Calculated properties

- NaHS in P4/nmm: rev-vdW-DF2 formation enthalpy -0.74 eV atom⁻¹; vs observed: NaHS (II, R-3m): formation enthalpy = -56.5 kcal/mol
- TaCr6Ge6 in P6/mmm: r2SCAN formation enthalpy 0.08 eV atom⁻¹
- WSSe in P-6m2, P-6m2-type order, 0% pairs of dissimilar atoms: r²SCAN+D3(BJ) ρ 8.500 g/cm^3, mean nearest-neighbour (NN) spacing 2.469 angstrom
- CrPd2Au6 in C2/m: MACE-MPA-0 (machine-learned potential) volume per atom 17.1 Å3/atom
- FeIr4In3 in P4/mmm: PBEsol bulk elastic modulus 214 GPa
- Zr2Ir2GaAl in P-6m2: PET-OMAD-S (machine-learned potential) formation enthalpy -0.76 eV atom⁻¹
- CaAuBi in P6_3/mmc: SevenNet-0 (machine-learned potential) elastic modulus C44 10.08 GPa, polycrystalline Poisson's ratio ν (Hill average) 0.406, isotropic aggregate VP 2.610 km/s, transverse acoustic velocity vT in polycrystalline form 1.038 km/s, Debye temperature from elastic constants 115.1 K
- Ti4N3SO in Cm, +1.6% isotropic strain within the (001) plane: PBEsol volume per atom 11.7 Å3/atom
- Mn2Ni3AlS8 in R-3m: LDA electronic DOS in a window of about ±0.4 eV centered on the Fermi energy 0.603 states/eV per atom, spin polarization near the Fermi level -18.50 %, largest local magnetic moment (spin contribution) 3.357 μB
- ZrIrSi in P21/m: PET-OMAD-S (machine-learned potential) formation enthalpy -1.14 eV atom⁻¹
- AgAlSeSO8 in C2/m, C2/m-type order, 100% pairs of dissimilar atoms: PBEsol volume per atom 12.7 Å3/atom
- CaPd4O8 in R-3m: MACE-MPA-0 (machine-learned potential) (remark: without LO-TO splitting) highest Γ-point phonon frequency 488 cm^-1